Computed values

| crystal | symmetry | theory | average DOS within approximately ±0.2 eV of the Fermi level [states/eV per atom] | average band velocity magnitude at E_F [10⁵ m/s] |
|---|---|---|---|---|
| ZnSnN2 | P-6m2 | PBE+D3(BJ) | 0.257 | 3.001 |